First-principles data

La2MoAl8 [P4/mmm]
functional: MACE-MPA-0 (machine-learned potential)
remark: without LO-TO splitting
highest optical phonon frequency at Γ: 315 cm^-1

Sc4YN5 [C2/m, no. 12]
functional: r²SCAN
remark: without LO-TO splitting
highest optical phonon frequency at Γ: 629 cm^-1

SrPbHf2O6 [P4/mmm, no. 123]
functional: SevenNet-0 (machine-learned potential)
remark: without LO-TO splitting
highest optical phonon frequency at Γ: 760 cm^-1

RuNiSi [F-43m]
functional: GGA-PBEsol
remark: without LO-TO splitting
highest optical phonon frequency at Γ: 292 cm^-1